{"compound": "ZnRa2N2", "space_group": "I4/mmm", "method": "r²SCAN+rVV10", "smallest principal effective mass of holes [m_e]": 0.63, "maximum eigenvalue of the hole effective-mass tensor [m_e]": 1.71, "hole DOS mass [m_e]": 1.98, "VB1–VB2 splitting at the VBM [eV]": 0.38, "smallest energy separation to the next band among states near the valence band maximum [eV]": 0.07, "magnitude of the exchange splitting of the valence band edge [eV]": 0.00}